RPBE-D3//r2SCAN+rVV10 gives MoOCl4 adsorbate on (2×1)-reconstructed diamond(100) terminated by one H per surface dimer atom (molecularly adsorbed at 0.99 per nm²) (remark: not checked against measurements; the gap nearly closes, so it's sensitive to the cell and method) an E_slab+ads − E_slab − E_ads,free of -0.92 eV.
HSE06-D3//r2SCAN+rVV10 predicts that TiCl4 on an amorphous Al2O3 film surface with [OH] = 7.2 nm⁻² (molecularly adsorbed at 0.90 per nm²) (remark: not checked against measurements; one small patch, and a learned potential made the glass; the surface is metastable, as it has a lower form) has an E_slab+ads − E_slab − E_ads,free of -1.75 eV.
RPA+rSE@PBEsol//r2SCAN+rVV10 gives Al(CH3)3 on mono-Cl-terminated Si(100)-2×1 (one Cl per dimer atom) (molecularly adsorbed at 0.85 per nm²) (remark: not checked against measurements; counts from the monomer, though the vapour can be largely dimers; at best metastable, as a reacted form is lower in r2SCAN+rVV10) an E_slab+ads − E_slab − E_ads,free of -0.38 eV.
RPBE-D3//r2SCAN+rVV10 gives pyridine adsorbed on bare monoclinic HfO2(001) (molecularly adsorbed at 0.95 per nm²) (remark: the surface is metastable, as it has a lower form; a bond of the surface opens) an E_slab+ads − E_slab − E_ads,free of -1.71 eV.
rev-vdW-DF2 gives H2O/NH-terminated TiN(111), NH filling the next N layer (molecularly adsorbed at 1.08 per nm²) (remark: not checked against measurements; an idealized termination) an E_slab+ads − E_slab − E_ads,free of -0.26 eV.
ωB97M-V//r2SCAN+rVV10 predicts that BuNH2 adsorbed on amorphous Si2N2O with 1.7 NH2, 3.4 OH and 3.4 NH per nm² (molecularly adsorbed at 0.85 per nm²) (remark: not checked against measurements; one small patch, and a learned potential made the glass; the surface is metastable, as it has a lower form) has an E_slab+ads − E_slab − E_ads,free of -0.87 eV.
RPBE predicts that O2 on Ir(111) bearing a (2×2) quarter layer of O at fcc sites (molecularly adsorbed at 0.98 per nm²) (remark: not checked against measurements) has an E_slab+ads − E_slab − E_ads,free of -0.47 eV.
ωB97M-V//r2SCAN+rVV10 predicts that WF6 adsorbed on fluorinated wurtzite ZnO(10-10), with 11.9 F per nm² (coverage 0.75 per nm², intact) (remark: not checked against measurements; the surface is metastable, as it has a lower form; at best metastable, as a reacted form is lower in r2SCAN+rVV10; a bond of the surface opens) has an E_slab+ads − E_slab − E_ads,free of -0.83 eV.